DFT results

| Formula | Case | Method | Remark | Result |
|---|---|---|---|---|
| InGaZnO<sub>4</sub> in the amorphous phase | O atom (bonded to 2 Ga and 1 Zn; 3.40 Å from the defect) at an O vacancy holding one H (charge -1; as H on metal; the missing O was bonded to 2 In, 1 Ga and 1 Zn; nearest metals Zn at 1.6 Å, Ga at 2.2 Å, In at 2.4 Å, Ga at 3.1 Å and In at 3.3 Å) | LAK on r²SCAN geometries | such values missed their lab check; a learned potential made the glass; metals trap two of the electrons, and in HSE06 such forms are almost never as stable as charge +1 | nuclear quadrupole coupling constant C_Q of ¹⁷O 3.63 MHz |
| Sc-doped polar orthorhombic HfO<sub>2</sub> (Pca2₁) with Sc on 6.25% of cation sites and charge-compensating vacancies on 1.56% of O sites | (001) film, +2% epitaxial strain, one Hf<sub>30</sub>Sc<sub>2</sub>O<sub>63</sub> SQS supercell | r²SCAN+rVV10 | not checked against measurements | lattice parameter a 5.329 Å; b 5.119 Å; lattice parameter c 4.999 Å |